r2SCAN+rVV10 predicts that o-Hf0.5Zr0.5O2 (Pca2₁, polar) ((001) film at 0% biaxial strain, one quasi-random Hf16Zr16O64 cell, single domain, axis 1 the long one and 3 along the polarization as counted from fluorite) has a clamped-ion piezoelectric stress constant e33 of 0.64 C/m2, an internal-strain contribution to the piezoelectric constant e33 of -2.16 C/m2 and a clamped-ion elastic constant C33 of 439 GPa.

r²SCAN gives an O atom (bonded to 4 In; 3.55 Å from the defect) at interstitial H (charge -1; as a hydroxyl; nearest metals In at 2.5 Å, In at 2.8 Å, In at 2.8 Å, In at 3.1 Å and In at 3.4 Å) in amorphous In-Zn oxide (In:Zn = 2:1) (remark: not checked against measurements; a learned potential made the glass; metals trap two of the electrons, and in HSE06 such forms are almost never as stable as charge +1; includes a lasting rearrangement of the glass; without the cell's charged background, about 0.2 eV higher per unit of positive charge; with the core hole its sign may differ) an O 1s binding energy shift in the initial-state approximation, relative to the O mean in the pristine film of -0.30 eV and an initial-state oxygen 1s core-electron binding energy minus that of the same atom without the defect of -0.19 eV.

r2SCAN+rVV10 gives O_{i} in 2H-tungsten diselenide (P63/mmc, #194) a Q_Bader(O), q = 0 of -1.19 e.

rev-vdW-DF2 gives CH2NC adsorbed on Rh(111) an adsorbate net charge from Bader charge analysis of -0.21 e, a work function change upon adsorption at one adsorbate per 1.01 nm² of -0.56 eV and a highest-frequency harmonic mode of the adsorbate of 3092 1/cm.

transition-state theory on rev-vdW-DF2//r2SCAN+rVV10 predicts that the reaction [C5H9O2]* + MoO2Cl2 → Cl* + [C5H9O2]MoO2Cl at a full inhibitor layer of pivalic acid (bound by tBuCOOH + OH* → C5H9O2* + H2O; 3.6 per nm²), less one molecule per cell, on amorphous Al2O3 with 7.2 OH/nm² (1.11 nm² cell, gas at 10 Pa) (remark: not checked against measurements; from a constrained structure, not a true saddle; one patch of a glass that a learned potential made; the products lie above the transition state; the slab has a lower form; with estimated vibrations) has a log10 of the net turnover frequency in s⁻¹ at 250 °C, neglecting competing reactions of -12.2, a log10 of the net turnover frequency in s⁻¹ at 400 °C, neglecting competing reactions of -9.5 and a log10 of the net turnover frequency in s⁻¹ at 550 °C, neglecting competing reactions of -7.8.

ωB97M-V//ωB97X-D3(BJ) gives the gas-phase dissociation nPrCOOH⁺ (rearranged) → CH2C(O)OH + C2H5⁺ (parent molecule: butyric acid) (remark: not checked against measurements) a dissociation energy at 0 K of 2.29 eV.

GGA-PBEsol gives the band of the torsion of OH bonded to Hf (mixed with the motion of the slab's own bonds; one mode per cell) at the reacting site before the step O-H* + Hf(OMe)4 → O-Hf(OMe)3* + MeOH on hydroxylated (-111) surface of monoclinic HfO2 with 2.3 terminal OH/nm² and 2.3 bridging OH/nm² (1.3 nm² cell) (remark: not checked against measurements; less sure, as it couples to atoms that were held) an integrated IR absorption intensity per cell, polarised along the surface normal of 29 km/mol.

r2SCAN-D4//ωB97X-D3(BJ) predicts that the gas-phase dissociative electron attachment e⁻ + ZnCl(OCH2CF3) → Zn(OCH2CF3)⁻ + Cl (remark: not checked against measurements) has a thermochemical threshold at 0 K of 2.42 eV.

GGA-PBEsol predicts that Sn_{i} migration in hafnon (hafnium silicate) (path: the lowest for long-range travel along one line, charge +4) (remark: a rival form or path lies close; not checked against measurements) has a pressure derivative of the migration barrier, dE_m/dP of 1.3 Å³, a strain derivative of the migration barrier for biaxial strain in the (001) plane (tensile positive) of -181 meV/%, a minimum strain derivative of the migration barrier over orientations, uniaxial stress along [100] (tensile strain positive) of -146 meV/% and a maximum strain derivative of the migration barrier over orientations, uniaxial stress along [100] (tensile strain positive) of -24 meV/%.

r2SCAN+rVV10 predicts that AlMe3 adsorbed on β-Si3N4(10-10) with 4.5 NH2 and 4.5 NH per nm² (coverage 0.76 per nm², intact) (remark: not checked against measurements) has an adsorption energy referenced to ½ (AlMe3)2 of -1.05 eV.

HSE06 ΔSCF on r2SCAN+rVV10 geometries gives a Si atom (in Cl5Si2; bonded to 3 Cl and Si) of reacted Si2Cl6 (split into Cl5Si2 (on O) and Cl (on Si)) on dehydrated a-SiO2 (strained, exposed Si sites, 1.4 free OH nm⁻²) (coverage 0.69 per nm²) (remark: not checked against measurements; one small patch, and a learned potential made the glass; the surface is metastable, as it has a lower form; other products may be lower) a Si 2p3/2 core-level shift with respect to Si bound to 3 Cl and another Si in gaseous Si2Cl6 of -0.49 eV.

scalar-relativistic MP2 predicts that a free pair of neutral sodium and copper atoms (lowest electronic state found, relative to the separate atoms) (remark: not checked against measurements; less sure, as one determinant describes the pair poorly) has an energy relative to the separated atoms at R = 1.1 Å of 30.38 eV.